Computed values

Formula, Symmetry, Case, Functional, Remark, Result
WC (tungsten carbide), P-6m2, "F hopping between interstitial positions, on the way F takes a site of C and pushes that atom out, in the fastest direction, along [001]", r2SCAN+rVV10 + harmonic transition-state theory on rescaled r2SCAN geometries and vibrations, "not checked against measurements; a lower path may have been missed; most of the impurity would be trapped at vacancies, so a measured diffusivity would be lower", "log₁₀ D (D in m²/s) at 100 °C -54.7; log₁₀ D (D in m²/s) at 400 °C -32.7; log₁₀ D (D in m²/s) at 800 °C -22.5; diffusion activation energy Q (from the slope of the Arrhenius plot at 400 °C) 3.65 eV; log10 D_0 (D_0 in m²/s, T = 400 °C) -5.4"
hydroxylated (001) surface of anatase TiO2 with 4.7 terminal OH groups per nm², -, "O atom (bonded to Mo) of intact adsorbed MoOCl4, coverage 0.78 per nm²", HSE06 ΔSCF on r2SCAN+rVV10 geometries, "its lab check passed, but had no case like this; the real surface's full reconstruction is left out; less sure, as electrons probably drifted into a level that the hole pulls down", "E_B(O 1s) (adsorbate-free surface E_vac = 0, calibrated to one experimental line) 537.69 eV; O 1s core-level shift with respect to the substrate line 1.93 eV"
GeS2 glass, -, "reaction S-S + CH3OH → S-OCH3 + H-S of one molecule with one S-S bond, at one 2.06 Å bond picked for a low product, with the attacked S bonded to 1 S and 1 Ge, and the leaving S to 1 S and 1 Ge at an angle of 95° to the bond", r2SCAN+rVV10, a learned potential made the glass, ZPE correction to the energy of the reactant complex (relative to the isolated molecule and pristine glass) 0.05 eV; reaction-energy zero-point correction ΔZPE (free gas and pristine glass as reference) -0.03 eV
clean Ir(111) surface, -, "C atom (in C6H14NSi; bonded to H, N and 2 C; one of 2 alike) of reacted SiH3(NiPr2) (split into C6H14NSi (on Ir) and 3 × H (on Ir)), coverage 0.98 per nm²", r2SCAN ΔSCF on r2SCAN+rVV10 geometries, "not checked against measurements; other products may be lower; the hole is probably overscreened in this small cell; a charge-transfer final state, so the main line may lie higher", "core-level C 1s binding-energy shift (relative to C bonded to H, N and 2 C in gaseous SiH3(NiPr2), after adding the adsorbate-free surface's work function) 0.04 eV"
"Si0.5Ge0.5(100)-(2×1) with one H on each dimer atom, then O added at 6.5 per nm²", -, "recoil ejection of SiO from the surface, kick along the outward normal to the group SiO as a whole with ligands that it shared with its neighbours, which has 2 Si-Si, 1 Si-Ge and 1 O-Si bonds to the surface and whose Si lies 3.56 Å below the highest atom, 1.22 nm² cell at 0 K", r2SCAN+rVV10 on r2SCAN geometries, not checked against measurements, unrelaxed removal energy of neutral SiO (all atoms fixed) 7.99 eV
initially clean Cu(110) surface with Br at a coverage of 11.2 × 10¹⁴ cm⁻², -, "recoil ejection of Br from the surface, kick along the outward normal to the Br atom, which has 4 Br-Cu bonds to the surface and lies 2.79 Å below the highest atom, 0.72 nm² cell at 0 K", r²SCAN, -, "mean Br–Cu anchoring bond length, pre-kick 2.61 Å; pre-kick Bader charge of the kicked Br -0.47 e; avg. Bader charge (bonded Cu neighbors, pre-kick) 0.41 e"
Si–Ge bond cleavage in SiH2(GeH3)-GeH3 (a cluster model of SiGe) by HF together with H3O⁺ in aqueous solution, -, "3 further explicit waters, etchant at 1 mol/L, its parts already together, associative path", r2SCAN-D4/SMD//B3LYP-D4, "this method missed its lab check; in ωB97M-V/SMD it lies below a neighboring minimum, so is no barrier from that side", free energy of the third transition state (2 hydrogen transfers) relative to the isolated reactants at 25 °C 119.7 kJ/mol
polar tetragonal (P4mm) PbTiO3(001) slab between the (001) faces of two short-circuited iridium electrodes, -, "16 cation planes thick, ending in TiO2 below and PbO above, fcc Ir strained to fit the film, abrupt single-domain model, polarized toward the top interface, planes counted from the interface that the polarization points away from", r2SCAN+rVV10, not checked against measurements, local cation–anion polar displacement normal to the interface at cation plane 1 0.32 Å; local cation–anion polar displacement normal to the interface at cation plane 2 0.51 Å; local cation–anion polar displacement normal to the interface at cation plane 3 0.36 Å; local cation–anion polar displacement normal to the interface at cation plane 4 0.51 Å; local cation–anion polar displacement normal to the interface at cation plane 5 0.36 Å; local cation–anion polar displacement normal to the interface at cation plane 6 0.51 Å
amorphous In-Zn oxide (In:Zn = 2:1), -, "Zn atom (bonded to 4 O; 3.69 Å from the defect) at an O vacancy holding one H (charge -1; as H on metal; the missing O was bonded to 3 In; nearest metals In at 1.8 Å, In at 2.0 Å, In at 3.0 Å, In at 3.5 Å and Zn at 3.5 Å)", LAK on r2SCAN geometries, "such values missed their lab check; a learned potential made the glass; it may ionize in a larger cell; metals trap two of the electrons, and in HSE06 such forms are almost never as stable as charge +1; includes a lasting rearrangement of the glass", zinc-67 quadrupolar coupling C_Q -29.5 MHz
"V-doped 4H-SiC (P6₃mc, 1.3×10²¹ cm⁻³, 2.78% of Si sites substituted)", -, "periodic array of neutral dopants, site beside 4 C (quasi-cubic), at the undoped r2SCAN lattice, site symmetry m, no spin-orbit coupling", r²SCAN, "not checked against measurements; another form is close in energy, and other methods may prefer it", "average majority-spin V d-level energy in the conduction band above the valence-band edge 2.95 eV; lower edge of the majority-spin V d band in the conduction band relative to the VBM 2.41 eV; upper edge of the majority-spin V d band in the conduction band, above the VBM 3.72 eV; occupancy of the majority-spin V d-like state in the CB 0.0 %; localisation on the V atom of the majority-spin V d band in the conduction band 48 %"
Ca interstitial in a-TiO2, -, Fermi level at mid-gap, DD-PBE0 on r2SCAN geometries, not checked against measurements; a learned potential made the glass, energetically favoured charge state 2 e
Ti(CH3O)2Cl2 + CH3OH → Ti(CH3O)3Cl + HCl (gas-phase protonolysis), -, -, CCSD(T)//ωB97X-D3(BJ), the same calculation in ωB97M-V missed its lab check on transition metals' reaction enthalpies, ΔH_rxn at 298 K 12.5 kJ/mol
clean Ag(111) surface, -, "surface Ag atom (bonded to 9 Ag, and to O of the adsorbate; level with the adsorbate-free surface's top heavy atom; one of 3 alike) beside the adsorbed product of the step H2O → OH* + H* (H2O dissociates at a bond to H), coverage 0.87 per nm²", r2SCAN ΔSCF on r2SCAN+rVV10 geometries, the product may have lower forms, Ag 3d5/2 core-level binding energy relative to E_F (calibrated against one experimental peak) 367.91 eV; Ag 3d5/2 core-level shift with respect to the substrate line -0.40 eV; Ag 3d5/2 initial-state shift vs. the substrate line -0.50 eV; core-hole screening contribution to the Ag 3d5/2 BE shift relative to the substrate signal 0.10 eV
an antiparallel bilayer of H-WTe2 on SnS2 in AbC CbC stacking, -, "sites lettered from the bottom, anions in capitals, strained to a common lattice", optB86b-vdW, "not checked against measurements; rough, as the gap is nearly or fully closed; sensitive to the choice of valence shells", energy relative to AbC AcA stacking 93.68 meV per unit cell; van der Waals gap (distance between facing atomic planes) 3.850 Å
TiN(001)/a-Al2O3/TiN(001) MIM structure, -, Al atom (bonded to 3 O at 1.84 to 1.87 Å; 1.6 Å from the defect's centre; 3.6 Å into the amorphous Al2O3 from the electrode's outer plane) at an O vacancy (2.2 Å into the amorphous Al2O3 from the electrode's outer plane) in a stack, r2SCAN ΔSCF, "atoms' shifts narrowly missed their lab check; one small model of the interface; the stack has a lower, rebuilt form; the oxide's binding energies are probably too high", Fermi-level-referenced Al 2p binding energy (calibrated with one measured line) 75.33 eV
aqueous cleavage of the Si-H bond of SiH2(CH3)-H (a cluster model of hydrogen-rich SiC or SiCO) by water, -, "3 further explicit waters, in pure water, direct path with no adduct", r2SCAN-D4/SMD//B3LYP-D4, this method missed its lab check, ΔG‡ at 25 °C (maximum rise in G from the reactants or any prior minimum) 118.4 kJ/mol; log10 of the per-bond transition state theory rate in s⁻¹ at 25 °C in pure H2O -7.9